First-principles data

Sn₂Ga₄PtSr₂ (I4/mmm, tetragonal) by r2SCAN => mean atoms-in-molecules (AIM) basin volume for Sr 19.1 Å^3, mean atoms-in-molecules (AIM) basin volume for Pt 25.9 Å^3, mean atoms-in-molecules (AIM) basin volume for Ga 21.9 Å^3, mean atoms-in-molecules (AIM) basin volume for Sn 27.7 Å^3
MgIn4Bi3 (P-1) by r²SCAN+rVV10 => mean atoms-in-molecules (AIM) basin volume for Mg 8.6 Å^3, mean atoms-in-molecules (AIM) basin volume for In 27.7 Å^3, mean atoms-in-molecules (AIM) basin volume for Bi 37.0 Å^3
Fe2Sc2O7 (Fd-3m) by r²SCAN+U => mean atoms-in-molecules (AIM) basin volume for Fe 6.8 Å^3, mean atoms-in-molecules (AIM) basin volume for Sc 8.6 Å^3, mean atoms-in-molecules (AIM) basin volume for O 11.9 Å^3
DBTTF (C₁₄H₈S₄) (P2/c, monoclinic) by r²SCAN+rVV10 => mean atoms-in-molecules (AIM) basin volume for C 10.7 Å^3, mean atoms-in-molecules (AIM) basin volume for H 6.8 Å^3, mean atoms-in-molecules (AIM) basin volume for S 25.9 Å^3
RhZrHfSc (P4mm, tetragonal) by r2SCAN => mean atoms-in-molecules (AIM) basin volume for Sc 12.6 Å^3, mean atoms-in-molecules (AIM) basin volume for Hf 17.8 Å^3, mean atoms-in-molecules (AIM) basin volume for Zr 24.6 Å^3, mean atoms-in-molecules (AIM) basin volume for Rh 25.0 Å^3
Ga₂PtZr₂ (C2/m, monoclinic) by r2SCAN => mean atoms-in-molecules (AIM) basin volume for Zr 15.4 Å^3, mean atoms-in-molecules (AIM) basin volume for Pt 23.9 Å^3, mean atoms-in-molecules (AIM) basin volume for Ga 18.4 Å^3
V₃PdS₆ (P1̄, triclinic) by r2SCAN => mean atoms-in-molecules (AIM) basin volume for Pd 15.0 Å^3, mean atoms-in-molecules (AIM) basin volume for V 9.1 Å^3, mean atoms-in-molecules (AIM) basin volume for S 21.8 Å^3
Ir₄Zr₃Li (I4/mmm, tetragonal) by r2SCAN => mean atoms-in-molecules (AIM) basin volume for Li 3.1 Å^3, mean atoms-in-molecules (AIM) basin volume for Zr 12.1 Å^3, mean atoms-in-molecules (AIM) basin volume for Ir 23.4 Å^3